Within LDA, a (0001)-oriented film of Al (t ≈ 12 Å, outermost Al atoms replaced with In) is found to have a vacuum work function of 3.9 eV.
A neutral Hf vacancy defect (v_{Hf}) (site 1 of 2) in ordered Hf0.5Zr0.25Ti0.25O2 (Pm) (periodic cell with 24 atoms) was studied in PBE, where its mean radial displacement of the defect's first coordination shell (positive outward) equals 0.174 Å and its maximum host-atom displacement Δr_max equals 0.363 Å.
An isolated sheet of ordered Sb2Se0.5S0.5Te2 (Pm) (1 layer thick) was studied in r2SCAN+rVV10, where its cleavage energy E_cl equals 0.3 J/m^2.
A neutral Si vacancy defect (v_{Si}) (site 5 of 5) in ordered Sn0.375Si0.625 (R3m) (in the silicon-rich limit, using a cell of 32 atoms) was studied in optB88-vdW (remark: doubtful: it includes the strain energy of another functional's geometry), where its E_form equals 1.1 eV.
An isolated sheet of GaScS3 (P3m1) (layer count 2) was studied in PBE+D3(BJ) (remark: doubtful), where its vacuum work function equals 3.6 eV.
ordered Sn0.5Si2.5N4 (R-3m) was studied in HSE06@PBE, where its calculated largest gap near E_F equals 3.839 eV and its calculated electronic gap between occupied and empty levels equals 3.839 eV.
An isolated sheet of ordered Hf0.5Zr0.5S2 (P21/m) (layer count 2) was studied in HSE06@PBE, where its valence band maximum below the vacuum level equals 6.9 eV.
A neutral In vacancy defect (v_{In}) (site 2 of 2) in GaIn2Sb3 (P3m1) (periodic cell with 24 atoms) was studied in r2SCAN+D4, where its density of states within about 0.4 eV of the Fermi energy equals 0.380 states/eV per atom.
Within PBE+U, vanadium replacing Mo in ordered W0.5Mo0.5O3 (P4mm) (1 out of 4) (remark: doubtful) is found to have a M_tot per cell of 0.030 Bohr magnetons and a maximum site-projected spin moment of 0.002 Bohr magnetons.
Within PBEsol, Pt replacing Li (Pt_{Li}) in Zn3LiSbO6 (R-3c) (1 out of 4) is found to have a lattice constant a of 9.094 Å, a cell parameter along the c axis of 10.99 Å, an average of the 6 shortest interatomic distances from the doping site of 2.410 Å and a relative change in volume per atom of 2.467 %.
Within PBEsol, the (100) surface of MgHg4Te5 (I-4m2) (4.6 Å film) is found to have a calculated E_g (direct) of 1.332 eV.
A neutral Si vacancy (site 1 of 2) in HfZrSi2O8 (I-4m2) (36-atom cell) was studied in PBEsol, where its calculated largest gap near E_F equals 3.738 eV and its calculated electronic gap between occupied and empty levels equals 0.000 eV.
An isolated sheet of 3R-MoSSe (R3m) (layer count 2) was studied in LDA (remark: doubtful), where its valence band maximum below the vacuum level equals 4.5 eV.
Within MACE-MPA-0 (machine-learned potential), InAuTe2 (P3m1) is found to have a mean atomic volume of 36 Å3/atom.
Within PBE, ordered Zr0.5Ti0.5Si (P21/m) (remark: doubtful: it includes the strain energy of another functional's geometry) is found to have a heat of formation of -0.8 eV atom⁻¹.
A neutral O vacancy (site 3 of 3) in KLaTi2O6 (Amm2) (30-atom cell, from the pure elements) was studied in SevenNet-0+D3(BJ) (machine-learned potential), where its E_form equals 4.5 eV.
NiPt5Si3 (Amm2) was studied in PBEsol (remark: without LO-TO splitting), where its highest phonon wavenumber at q = 0 (without LO–TO splitting) equals 424 cm⁻¹.
B replacing N (B_{N}) (next to 2 Ti and 4 Zr) in ZrTi2CN2 (I4mm) (1 out of 10) was studied in PET-OMat-S (machine-learned potential), where its substitution energy E_sub equals 3.1 eV.
Within PBE, the (11-20) surface of MgHgZnTe3 (P3m1) (4.5 Å film) is found to have an E_surf of 0.2 J/m^2.
Within PBEsol, ordered NaZnAs0.5Sb0.5 (P4mm) (remark: doubtful) is found to have a density of states within about 0.4 eV of the Fermi energy of 0.071 states/eV per atom.
Within PBEsol, a neutral Ga-on-Sb antisite defect (Ga_{Sb}) in ordered GaP0.5Sb0.5 (P-4m2) (+1% biaxial (001) strain, 32-atom supercell, elemental reference states) is found to have an E_form of 1.1 eV.
A neutral Hf-on-Zr antisite defect (Hf_{Zr}) in a sheet of ZrHf2SeS5 (periodic cell with 36 atoms) was studied in PBE, where its valence band maximum below the vacuum level equals 6.4 eV.
ordered Ti3Al0.25In0.75N (Im-3m) was studied in MACE-MPA-0 (machine-learned potential), where its polycrystalline shear modulus in the Voigt-Reuss-Hill approximation equals 77.74 GPa, its Hill-averaged Young's modulus equals 193.9 GPa, its highest Gamma-point phonon wavenumber of the calculated cell equals 448.8 cm⁻¹, its alloy formation enthalpy from the Pm-3m parent compounds Ti3AlN and Ti3InN equals 1.171 meV/atom, its Hill-averaged Poisson ratio equals 0.247 and its aggregate compressional wave velocity V_P equals 6.393 km/s.
Within PBE, the (010) surface of TiTaO4 (Cmmm) (10.2 Å thick) is found to have a density of states within about 0.2 eV of the Fermi energy of 0.432 states/eV per atom, a degree of spin polarisation around E_F of 78.87 % and a maximum site-projected spin moment of 0.437 Bohr magnetons.